First-principles data

Q: What does SevenNet-0 (machine-learned potential) give for tetragonal Ge2 Ni1 Pt1 Sc1 [I-4m2]?
A: The mean atomic volume is 16.6 A^3/atom.

Task: estimate the r2SCAN+D3(BJ) result for VSn2S2Te2Se2 [C2/m].
Answer: net spin moment 0.16 μ_B/atom

Q: What does EAM (force field) give for tetragonal Al2 Fe1 Pt1 [P4/mmm]?
A: The mean atomic volume is 14.0 A^3/atom.

Q: What does r²SCAN give for HfTa3Nb4 [I41/amd]?
A: The mean atomic volume is 18.5 A^3/atom.

Q: What does PET-OMAD-S (machine-learned potential) give for orthorhombic Ag3 Au2 [Immm]?
A: The GH is 38.76 GPa, the aggregate Young's modulus Y (VRH) is 105.8 GPa, the VRH Poisson's ratio is 0.365, the longitudinal wave velocity of the polycrystalline aggregate is 3.578 km/s, the transverse elastic wave velocity in the polycrystal is 1.649 km/s and the Debye temperature (elastic) is 216.3 K.

Q: What does N12 give for LaSc3As4Se4 [Pm] (+2.25% biaxial strain in the (010) plane)?
A: The E_strained − E_unstrained is 7.906 meV per atom and the mean in-plane stress (negative in compression) is 2.870 GPa.

Q: What does HSE06+BSE give for trigonal Al6 S1 Se5 [P3m1]?
A: The Eb^exc of the direct-exciton ground state is 0.394 eV, the E_opt (first bright exciton) is 2.767 eV and the BSE refractive index at 589 nm is 2.834.

Task: estimate the BEEF-vdW result for ReCl6 [P-31m].
Answer: mean density of states in a window of roughly ±0.2 eV centred on EF 0.729 states/eV per atom, spin polarization near EF 97.73 % and maximum local spin moment 0.805 μ_B